DFT results

the gas-phase reaction Mo(NMe2)4 + HF → MoF(NMe2)3 + HNMe2
functional: CCSD(T)//PBE0-D3(BJ)
remark: not checked against measurements
reaction enthalpy at 298 K: -35.0 kJ/mol

gas-phase formation of MoH(O)Cl2 and SiCl(CH3)3 from MoOCl3 and SiH(CH3)3 via ligand exchange
functional: r²SCAN-D4//ωB97X-D3(BJ)
remark: not checked against measurements
enthalpy of reaction at 298 K: -17.9 kJ/mol